Computed values

crystal, system, theory, distance between the sulfur solute and its closest scandium neighbor [Å], distance between the sulfur solute and its closest aluminum neighbor [Å], QTAIM charge of the S solute [e], Voronoi volume of the S solute [Å³]
S substituting for Al at the Σ11 (113)[1-10] symmetric tilt grain boundary in L12 Al3Sc, "most stable site, one solute atom per 1.11 nm²", DFT (r2SCAN), 2.47, 2.65, -1.52, 18.6